Computed values

[HSE06] bixbyite In2O3 [Ia-3], Mo on In's site, charge +1, spin 1, on the In site with 6 O at a mean 2.19 Å, about C2 symmetry, nucleus: In with 6 O at 2.13 to 2.28 Å, 3.85 Å from the atom with the most spin, mean of 2 alike: quadrupole coupling eQVzz/h of ¹¹⁵In = 178 MHz, field-gradient asymmetry η = 0.58, net spin on the atom (in its Voronoi cell) = 0.003 electrons, net s spin on the atom (in its PAW sphere) = 0.002 electrons, net p spin on the atom (in its PAW sphere) = 0.001 electrons